Ru$_{4}$ZrMg (F$\bar{4}$3m, No. 216), +2% biaxial strain in the (001) plane
functional: OFR2
density of states within about 0.2 eV of the Fermi level: 1.117 states/eV per atom
energy relative to the unstrained cell: 5.070 meV/atom
mean in-plane stress, positive in tension: 2.821 GPa

Pd$_{4}$NbTi (Cmmm, No. 65)
functional: GGA-PBEsol
density of states within about 0.4 eV of the Fermi level: 0.546 states/eV per atom
highest zone-centre vibration of the computed cell: 237.6 cm⁻¹

VRuCoPt (Pmmm)
functional: AM05
density of states within about 0.4 eV of the Fermi level: 0.879 states/eV per atom

GaNiAuBa (R3m, No. 160)
functional: PBEsol+DMFT
largest lasting moment of a d shell in the paramagnet: 0.118 μB
largest instantaneous moment of a d shell: 0.960 μB
mass enhancement of the quasiparticles: 1.221

In$_{6}$As$_{5}$Sb (P3m1, No. 156)
functional: PET-MAD-S 1.6 (machine-learned potential)
volume: 29 Å³/atom

Zn$_{2}$CdS$_{3}$ (I$\bar{4}$m2, No. 119), +2.25% biaxial strain in the (001) plane
functional: PET-OMAD-S (machine-learned potential)
volume: 21 Å³/atom

Mo$_{4}$N$_{3}$ (I4/mmm, No. 139)
functional: r2SCAN+SOC
density of states within about 0.2 eV of the Fermi level: 0.904 states/eV per atom

SnAlMo$_{4}$C$_{2}$ (P$\bar{6}$m2, No. 187), on the lattice of Nb4AlSnC2
functional: r²SCAN
density of states within about 0.2 eV of the Fermi level: 0.718 states/eV per atom

SrPtO3 (Imma), +2% biaxial strain in the (100) plane, other dimensions held
functional: GGA-PBEsol
theoretical band gap: 0.2 eV

Ca3PI3 (Pm), on the lattice of Cd3PI3
functional: TASK
theoretical smallest direct gap: 2.171 eV

RuLaGeN (P4/nmm, No. 129)
functional: HSE
density of states within about 0.2 eV of the Fermi level: 0.200 states/eV per atom
shear modulus (Hill average): 56.24 GPa
Young's modulus (Hill average): 149.3 GPa
elastic constant C11: 185.9 GPa
elastic constant C12: 89.38 GPa
elastic constant C13: 133.5 GPa

PbNb$_{5}$ (Cmmm, No. 65)
functional: GGA-PBEsol
density of states within about 0.2 eV of the Fermi level: 0.850 states/eV per atom
shear modulus (Hill average): 54.36 GPa
Young's modulus (Hill average): 147.3 GPa
Poisson's ratio (Hill average): 0.355
longitudinal speed of sound in a polycrystal: 4.890 km/s
transverse speed of sound in a polycrystal: 2.318 km/s

MgBaTeSe (Pm, No. 6)
functional: SevenNet-l3i5 (machine-learned potential)
bulk modulus: 36 GPa

MoCuFeAl (P4mm)
functional: SevenNet-0 (machine-learned potential)
remark: doubtful: it relaxed to a cell whose proportions differ from the given one's by over 8%; without LO-TO splitting
top optical phonon: 397 cm-1

CuHg2GaTe2S2 (C2)
functional: PET-OMat-S (machine-learned potential)
volume: 27 Å³/atom

Mg$_{3}$BeTe$_{3}$S (Cm, No. 8)
functional: GGA-PBEsol
transverse speed of sound in a polycrystal: 2.138 km/s
elastic Debye temperature: 237.2 K